Simulation summary

Calculations on tetragonal SrZnPt<sub>2</sub>Sn (I-4m2) with r²SCAN yield a density of states N(E) averaged over approximately E<sub>F</sub> ± 0.2 eV of 0.431 states/eV per atom, a direction-averaged ω<sub>p</sub> of 5.690 eV, an ab-plane unscreened plasma frequency of 6.026 eV, a Drude plasma frequency for light polarized along c of 4.951 eV, a direction-averaged ρλ of 12.27 10⁻¹⁶ Ω m² and a product of resistivity and electron mean free path in the ab plane of 10.73 10⁻¹⁶ Ω m².
Calculations on tetragonal cobalt disilicide (I4/mcm) with WC yield a density of states N(E) averaged over approximately E<sub>F</sub> ± 0.2 eV of 0.341 states/eV per atom.
With MS2, we obtain for hexagonal LiBeP (P-6m2) a density of states N(E) averaged over approximately E<sub>F</sub> ± 0.2 eV of 0.061 states/eV per atom.
Calculations on TiTaWRu3 (P3m1) with r2SCAN+SOC yield a density of states N(E) averaged over approximately E<sub>F</sub> ± 0.2 eV of 1.176 states/eV per atom.
Calculations on tetragonal PdNiCuGa (I-4m2) with HSE06 yield a density of states N(E) averaged over approximately E<sub>F</sub> ± 0.2 eV of 0.207 states/eV per atom and an average Fermi velocity of 11.24 10⁵ m/s.
With LDA, we obtain for BaRhCoP2 (I-4m2) a density of states N(E) averaged over approximately E<sub>F</sub> ± 0.2 eV of 0.770 states/eV per atom.
With GW (G0W0 from PBEsol), we obtain for hexagonal close-packed aluminum (-0.8% axial strain in the [0001] direction) (remark: doubtful: the k-mesh, or the interpolation on it, may be too coarse) a density of states N(E) averaged over approximately E<sub>F</sub> ± 0.2 eV of 0.406 states/eV per atom.
With LDA, we obtain for tetragonal Ti<sub>2</sub>NbBi (P4/mmm) a density of states N(E) averaged over approximately E<sub>F</sub> ± 0.2 eV of 0.758 states/eV per atom and an average Fermi velocity of 3.298 10⁵ m/s.
With TASK, we obtain for tetragonal Sc<sub>2</sub>NbZn (P4/mmm) (-3.6% biaxial (100) strain at constant perpendicular cell length) a density of states N(E) averaged over approximately E<sub>F</sub> ± 0.2 eV of 0.707 states/eV per atom and an average Fermi velocity of 3.838 10⁵ m/s.
With SCAN, we obtain for cubic Sr<sub>3</sub>ZnN (Pm-3m) a density of states N(E) averaged over approximately E<sub>F</sub> ± 0.2 eV of 0.678 states/eV per atom.
Calculations on B2 MgLa (Pm-3m) with HSE06 yield a density of states N(E) averaged over approximately E<sub>F</sub> ± 0.2 eV of 0.776 states/eV per atom and an average Fermi velocity of 4.576 10⁵ m/s.
Calculations on MnCuAl2 (P4/mmm) with revTPSS yield a density of states N(E) averaged over approximately E<sub>F</sub> ± 0.2 eV of 0.453 states/eV per atom, an average Fermi velocity of 4.809 10⁵ m/s, a DOS spin polarization near E<sub>F</sub> of -5.78 % and a maximum local spin moment of 2.320 μ_B.
With rVV10, we obtain for ScCo3Al2 (P4/mmm) a density of states N(E) averaged over approximately E<sub>F</sub> ± 0.2 eV of 0.509 states/eV per atom.
With AM05, we obtain for tetragonal Mg<sub>3</sub>Pt<sub>2</sub>Au (P4/mmm) (+1.5% biaxial (110) strain at constant perpendicular cell length) a density of states N(E) averaged over approximately E<sub>F</sub> ± 0.2 eV of 0.254 states/eV per atom, a strain energy of 5.619 meV/atom and a mean in-plane stress σ<sub>∥</sub> (positive = tensile) of 3.629 GPa.
Calculations on tetragonal CaZrPt<sub>2</sub>Al (I-4m2) with LDA yield a density of states N(E) averaged over approximately E<sub>F</sub> ± 0.2 eV of 0.798 states/eV per atom.
Calculations on SrLaAg2Sn2 (P-3m1) (on the lattice of SrLaAg2Ge2) with LDA yield a density of states N(E) averaged over approximately E<sub>F</sub> ± 0.2 eV of 0.587 states/eV per atom.
Calculations on tetragonal Mg<sub>5</sub>Ti<sub>3</sub> (I4/mmm) with PBEsol yield a density of states N(E) averaged over approximately E<sub>F</sub> ± 0.2 eV of 1.288 states/eV per atom, a polycrystalline shear modulus in the Voigt-Reuss-Hill approximation of 24.91 GPa, an E<sub>Hill</sub> of 66.04 GPa, a single-crystal elastic constant C11 of 70.19 GPa, a single-crystal elastic constant C12 of 61.54 GPa and a single-crystal elastic constant C13 of 55.66 GPa.
With r²SCAN, we obtain for cubic MgRuCoSi (F-43m) (lattice fixed to that of MgRuRhSi) a density of states N(E) averaged over approximately E<sub>F</sub> ± 0.2 eV of 0.422 states/eV per atom, an average Fermi velocity of 5.613 10⁵ m/s, a maximum local spin moment of 0.000 μ_B, a direction-averaged ω<sub>p</sub> of 5.484 eV and a direction-averaged ρλ of 10.88 10⁻¹⁶ Ω m².
With r2SCAN+rVV10, we obtain for hexagonal HfTaCSb (P6<sub>3</sub>mc) a density of states N(E) averaged over approximately E<sub>F</sub> ± 0.2 eV of 0.240 states/eV per atom.
Calculations on tetragonal Hf<sub>3</sub>Te<sub>2</sub> (I4/mmm) (-0.75% biaxial strain parallel to (001)) with r2SCAN-L yield a density of states N(E) averaged over approximately E<sub>F</sub> ± 0.2 eV of 0.434 states/eV per atom.
Calculations on cubic CaAg<sub>2</sub>In (Fm-3m) with N12-SX yield a density of states N(E) averaged over approximately E<sub>F</sub> ± 0.2 eV of 0.340 states/eV per atom and an average Fermi velocity of 9.900 10⁵ m/s.
With r²SCAN, we obtain for tetragonal SrMgLaIn (P4mm) a density of states N(E) averaged over approximately E<sub>F</sub> ± 0.2 eV of 0.735 states/eV per atom, an average Fermi velocity of 3.203 10⁵ m/s, a direction-averaged ω<sub>p</sub> of 2.747 eV, an ab-plane unscreened plasma frequency of 2.824 eV, a Drude plasma frequency for light polarized along c of 2.584 eV and a direction-averaged ρλ of 27.14 10⁻¹⁶ Ω m².
With r²SCAN, we obtain for SrCuO2 (Cmcm) (-3% biaxial strain in the (010) plane) (remark: doubtful: a missing or small moment may come from starting with too little spin, or none) a density of states N(E) averaged over approximately E<sub>F</sub> ± 0.2 eV of 0.173 states/eV per atom.
Calculations on cubic Y<sub>2</sub>GaAl (Fm-3m) with MS-B86bl yield a density of states N(E) averaged over approximately E<sub>F</sub> ± 0.2 eV of 0.430 states/eV per atom and an average Fermi velocity of 5.009 10⁵ m/s.
With r²SCAN, we obtain for tetragonal Ag<sub>2</sub>Au (I4/mmm) a density of states N(E) averaged over approximately E<sub>F</sub> ± 0.2 eV of 0.271 states/eV per atom and an average Fermi velocity of 12.14 10⁵ m/s.
Calculations on W5Mo3 (P4/mmm) with HSE06 yield a density of states N(E) averaged over approximately E<sub>F</sub> ± 0.2 eV of 0.382 states/eV per atom.
Calculations on orthorhombic RuPtO<sub>4</sub> (Cmmm) (-2.4% biaxial strain parallel to (001)) with MS1 yield a density of states N(E) averaged over approximately E<sub>F</sub> ± 0.2 eV of 0.574 states/eV per atom, a strain energy of 18.43 meV/atom and a mean in-plane stress σ<sub>∥</sub> (positive = tensile) of -11.14 GPa.
With r2SCAN+rVV10, we obtain for orthorhombic Rh<sub>2</sub>CuAl<sub>3</sub> (Cmmm) a density of states N(E) averaged over approximately E<sub>F</sub> ± 0.2 eV of 0.393 states/eV per atom.
With HSE06, we obtain for tetragonal YTiO (P4/nmm) (lattice fixed to that of ScTiO) a density of states N(E) averaged over approximately E<sub>F</sub> ± 0.2 eV of 0.474 states/eV per atom.
With HSE12, we obtain for Nb2CSi (P63/mmc) a density of states N(E) averaged over approximately E<sub>F</sub> ± 0.2 eV of 0.252 states/eV per atom, a polycrystalline shear modulus in the Voigt-Reuss-Hill approximation of 126.7 GPa, an E<sub>Hill</sub> of 322.0 GPa, a single-crystal elastic constant C11 of 335.1 GPa, a single-crystal elastic constant C12 of 165.1 GPa and a single-crystal elastic constant C13 of 180.1 GPa.
Calculations on cubic CaPbScIn (F-43m) with LDA yield a density of states N(E) averaged over approximately E<sub>F</sub> ± 0.2 eV of 0.700 states/eV per atom and an average Fermi velocity of 4.738 10⁵ m/s.
Calculations on ZrHfPt (P4/nmm) with MS2 yield a density of states N(E) averaged over approximately E<sub>F</sub> ± 0.2 eV of 0.528 states/eV per atom.